Crystal; Theory; Ev(film) - Ev(substrate) [eV]; Ec(film) - Ec(substrate) [eV]; experimental value
TiO2(101) (I41/amd) on CuGaS2(110); r²SCAN+rVV10 with HSE06 band edges; -2.71; -1.31; -
AlGa3N4(010) [wurtzite (11-20)] on hexagonal GaN(11-20); r²SCAN+rVV10 with HSE06 band edges; -0.301; 0.232; the interface of GaN with Al0.25Ga0.75N: conduction band offset = 0.36 eV (in size)
ZnTe(110) on LaCuOSe(100); r²SCAN+rVV10 with HSE06 band edges; -0.244; -0.834; -
BaTe(100) on Ba3As14(001); r²SCAN+rVV10 with HSE06 band edges; 1.24; 1.52; -